Simulation summary

monoclinic Ti2CrTe4 (space group C2/m, monoclinic), 120-degree spiral spin configuration by DFT-LDA => magnetic moment 0.00 μB per atom
orthorhombic Ni3Co5 (space group Cmmm, orthorhombic), +1.5% [100] uniaxial strain by DFT (PBEsol) => magnetic moment 1.25 μB per atom
NbCrF6 (space group P4/mmm) by DFT (r2SCAN) => magnetic moment 0.35 μB per atom
hexagonal FeNbAs (space group P-62m, hexagonal) by DFT (PBEsol) (remark: not the ground state) => magnetic moment 0.16 μB per atom
orthorhombic NiFeB2 (space group Amm2, orthorhombic) by r²SCAN+rVV10 => magnetic moment 0.36 μB per atom
monoclinic C14H24N2NiO15P4 (space group C2/c, monoclinic), +2% (001) biaxial strain, out-of-plane dimension fixed by hybrid DFT (HSE06) => magnetic moment 0.03 μB per atom
hexagonal LaGdO3 (space group P6_3/mmc, hexagonal) by hybrid DFT (HSE06) => magnetic moment 1.40 μB per atom
monoclinic FeSCl (space group C2/m, monoclinic) by DFT-LDA => magnetic moment 0.36 μB per atom